Crystal  Space group  Theory  Result
nickel niobate  #136  r2SCAN meta-GGA  energy of formation -2.52 eV per atom
TiS2  P-3m1  GGA-PBE  net moment 0.00 μB per atom
LiRuSe2  Cm  r2SCAN meta-GGA  volume 19.6 Å³ per atom
Rb2Al2Se3S  P1  the Wannier-Mott model (on r2SCAN's masses and permittivity)  computed binding energy of the exciton that the optical gap counts 0.27 eV
Ca2PI  #166  r2SCAN meta-GGA  energy of formation -1.64 eV per atom
Na2BeB2O5  C2/c  HSE06 hybrid DFT  computed band gap 6.76 eV
orthorhombic lanthanum tantalate  -  GGA-PBE  density 7.56 g/cm³; energy above competing phases 10 meV/atom; cohesive energy 7.37 eV/atom
La2AgHg3  #191  r2SCAN meta-GGA  shear modulus 23 GPa; Young's modulus 62 GPa